First-principles data

We ran DFT (PBEsol) on tetragonal Ir1 Mn1 Ru1 Ti1 (space group P4/nmm, tetragonal) and found that its average volume per atom is 13.8 A^3/atom.
We ran r2SCAN meta-GGA on orthorhombic As1 P1 Rb2 Si1 (space group Ima2, orthorhombic) and found that its average volume per atom is 31.2 A^3/atom.